First-principles data

r2SCAN+rVV10 predicts that BiThTe2 [No. 164] (remark: the crystal is unstable) has an energy to give off solid Te of 0.65 eV per Te atom.